1. defect of charge +2 consisting of holes self-trapped as a peroxide in a loosely packed amorphous InGaZnO4 network of density 5.53 g/cm³, charge +2, as a peroxide ion, with O bonded to Ga at 1.88 Å, and O bonded to Ga at 1.98 Å, Zn at 2.12 Å, Zn at 2.28 Å: r2SCAN (remark: a learned potential made the glass) O-O bond length 1.491 Å, highest harmonic wavenumber of the defect's atoms, with the host held 864 cm-1, mean Bader charge of that O -0.70 e